Calculated properties

A Sb_{Hg} center in ordered Cd₀.₅Hg₀.₅Te (space group P3₁21) (substituted fraction x = 1/9) was studied in HSE06 (remark: doubtful: it includes the strain energy of another functional's geometry), where its energy of substitution equals 1.80 eV. A P_{N} center (next to 2 Ge and 2 Si) in ordered Sn₀.₅GeSi₁.₅N₄ (space group Imm2) (substituted fraction x = 1/16) was studied in HSE06 (remark: doubtful: it includes the strain energy of another functional's geometry), where its energy of substitution equals 3.67 eV. Ir substituting for Si in TaSi2 (space group P3112) (1 in 18) was studied in LDA (remark: doubtful: it includes the strain energy of another functional's geometry), where its energy of substitution equals 1.30 eV. Within r2SCAN, Sn substituting for Ni (site 1 of 2) in MgNi2IrO6 (space group R3) (1 in 8) (remark: doubtful) is found to have an energy of substitution of -1.72 eV.